According to r2SCAN, UGeS (space group P4/nmm) has a crystallographic density D$_x$ of 8.97 g/cm3, an energy relative to competing phases of -13 meV atom⁻¹, a crystal binding energy relative to isolated atoms of 5.33 eV/atom and a D(E$_F$) of 0.91 per eV per atom. Experiment gives it a density of 9.43 g/cm³ (tetragonal, X-ray density).

According to r²SCAN+rVV10, Cs$_3$Ag$_2$SnAs$_3$ (space group P-62m, hexagonal) has a crystallographic density D$_x$ of 5.35 g/cm3, an energy relative to competing phases of 67 meV atom⁻¹ and a crystal binding energy relative to isolated atoms of 2.78 eV/atom.

At the r²SCAN+U level, LiFeF$_4$ (space group P-42$_1$m, tetragonal) shows a crystallographic density D$_x$ of 3.48 g/cm3 and an energy relative to competing phases of 3 meV atom⁻¹.

At the r²SCAN+rVV10 level, Ta2CS2 (space group P3m1) shows a crystallographic density D$_x$ of 9.19 g/cm3, an energy relative to competing phases of -55 meV atom⁻¹, a crystal binding energy relative to isolated atoms of 7.20 eV/atom and a D(E$_F$) of 0.02 per eV per atom.

According to r2SCAN, LaMg$_2$FeNi$_8$ (space group R-3m, rhombohedral) has a crystallographic density D$_x$ of 7.25 g/cm3, a crystal binding energy relative to isolated atoms of 4.28 eV/atom and a D(E$_F$) of 0.828 per eV per atom.

At the r2SCAN level, Y$_4$Mg$_2$RuSi$_3$ (space group Immm, orthorhombic) (ISPIN = 1) shows a crystallographic density D$_x$ of 4.47 g/cm3, a crystal binding energy relative to isolated atoms of 4.62 eV/atom and a D(E$_F$) of 0.48 per eV per atom.

At the r2SCAN level, BaMg(CO3)2 (space group P63/m) shows a crystallographic density D$_x$ of 3.80 g/cm3, an energy relative to competing phases of 4 meV atom⁻¹ and a crystal binding energy relative to isolated atoms of 5.93 eV/atom. When BaMg(CO3)2 (norsethite) is measured, the density is 3.84 g/cm³ (calculated from X-ray cell).

According to r2SCAN, uranium monosilicide (space group Cmcm, orthorhombic) (ISPIN = 1) has a crystallographic density D$_x$ of 11.91 g/cm3, a crystal binding energy relative to isolated atoms of 5.14 eV/atom and a D(E$_F$) of 2.014 per eV per atom. When USi (phase not stated) is measured, the density is 10.4 g/cm³ (theoretical density).

According to PBEsol, NaPd4P2 (space group P42/mnm) has a crystallographic density D$_x$ of 7.86 g/cm3 and a D(E$_F$) of 0.32 per eV per atom.

According to r2SCAN, Be$_2$NF (space group R-3m, rhombohedral) has a crystallographic density D$_x$ of 2.84 g/cm3, an energy relative to competing phases of 45 meV atom⁻¹ and a crystal binding energy relative to isolated atoms of 5.35 eV/atom.

According to r²SCAN+rVV10, tetragonal bismuth(III) oxyiodide has a crystallographic density D$_x$ of 7.91 g/cm3, an energy relative to competing phases of -44 meV atom⁻¹ and a crystal binding energy relative to isolated atoms of 3.35 eV/atom. In experiments on BiOI (P4/nmm), the density is 7.922 g/cm³.

At the PBE level, NaBa$_2$BrF$_4$ (space group P4/mmm, tetragonal) shows a crystallographic density D$_x$ of 4.02 g/cm3, an energy relative to competing phases of 139 meV atom⁻¹ and a crystal binding energy relative to isolated atoms of 4.54 eV/atom.

At the r2SCAN level, CoMnO$_2$(OH)$_2$ (space group Pm, monoclinic) shows a crystallographic density D$_x$ of 4.27 g/cm3, an energy relative to competing phases of 49 meV atom⁻¹ and a crystal binding energy relative to isolated atoms of 4.43 eV/atom.

At the r2SCAN level, SrZn$_2$N$_2$ (space group Pnma, orthorhombic) shows a crystallographic density D$_x$ of 6.22 g/cm3, an energy relative to competing phases of 44 meV atom⁻¹ and a crystal binding energy relative to isolated atoms of 3.25 eV/atom.

At the r2SCAN level, KCuAlF$_6$ (space group P-42$_1$m, tetragonal) shows a crystallographic density D$_x$ of 3.45 g/cm3, an energy relative to competing phases of 46 meV atom⁻¹ and a crystal binding energy relative to isolated atoms of 4.52 eV/atom.

According to r²SCAN+U, FeVMoO$_7$ (space group R3, rhombohedral) has a crystallographic density D$_x$ of 3.00 g/cm3 and an energy relative to competing phases of 7 meV atom⁻¹.

At the r2SCAN level, ZrPd$_3$Cd$_2$ (space group P-3m1, trigonal) shows a crystallographic density D$_x$ of 10.09 g/cm3, an energy relative to competing phases of 42 meV atom⁻¹, a crystal binding energy relative to isolated atoms of 3.89 eV/atom and a D(E$_F$) of 0.67 per eV per atom.

According to r2SCAN, VCoSi (space group Pnma, orthorhombic) has a crystallographic density D$_x$ of 6.50 g/cm3.

According to PBE, hafnium oxysulfide (space group P2$_1$3, cubic) has a crystallographic density D$_x$ of 8.06 g/cm3, an energy relative to competing phases of 6 meV atom⁻¹ and a crystal binding energy relative to isolated atoms of 6.71 eV/atom.

According to r²SCAN+rVV10, PtIn6Ga2O8 (space group Fm-3m) has a crystallographic density D$_x$ of 7.65 g/cm3, an energy relative to competing phases of -37 meV atom⁻¹ and a crystal binding energy relative to isolated atoms of 4.70 eV/atom.

According to r²SCAN+rVV10, Tl2Hf3Se4Br6 (space group R-3) has a crystallographic density D$_x$ of 6.57 g/cm3, an energy relative to competing phases of 11 meV atom⁻¹ and a crystal binding energy relative to isolated atoms of 4.39 eV/atom.

At the r²SCAN+rVV10 level, trigonal MoVCsCl6 (space group P3m1) shows a crystallographic density D$_x$ of 3.11 g/cm3 and a crystal binding energy relative to isolated atoms of 3.89 eV/atom.

At the r²SCAN+rVV10 level, Li$_2$Ba$_3$C$_6$S$_4$ (space group R-3m, rhombohedral) shows a crystallographic density D$_x$ of 3.48 g/cm3, an energy relative to competing phases of 89 meV atom⁻¹ and a crystal binding energy relative to isolated atoms of 5.76 eV/atom.

At the r2SCAN level, ReTeS (space group F-43m, cubic) shows a crystallographic density D$_x$ of 8.83 g/cm3 and a crystal binding energy relative to isolated atoms of 4.70 eV/atom.